Within optB88-vdW, a (11-20)-oriented surface of Zr2TaMoC4 (zirconium tantalum molybdenum carbide) in R3m (6.4 Å thick) is found to have a work function φ of 3.9 eV.

A (11-20)-oriented surface of MgHf4InN2 (magnesium hafnium indium nitride) in P-6m2 (4.8 Å thick) was studied in hybrid DFT (HSE06), where its work function φ equals 3.5 eV.

Within vdW-DF3-opt2, a (110)-oriented surface of intermetallic Hf5Rh4Cu in P4/mmm (9.2 Å thick) is found to have a work function φ of 4.2 eV.

Within DFT (r2SCAN), a (10-10)-oriented surface of intermetallic Ti3Mo3Al2 in R32 (6.1 Å thick) is found to have a work function φ of 4.0 eV.

A (110)-oriented surface of intermetallic Fe4Pt3Ni in P4/mmm (9.4 Å thick) was studied in DFT (r2SCAN), where its work function φ equals 4.8 eV.

Within GAM, a (10-10)-oriented surface of HfNi3Ge2 (hafnium nickel germanide) in P63/mmc (7.0 Å thick) is found to have a work function φ of 4.4 eV.

A (100)-oriented surface of intermetallic TiPd2Sn in I4/mmm (6.4 Å thick) was studied in hybrid DFT (HSE06), where its work function φ equals 4.4 eV.

Within hybrid DFT (HSE06), a (100)-oriented surface of CePtSi (cerium platinum silicide) in I41md (6.1 Å thick) is found to have a work function φ of 3.6 eV.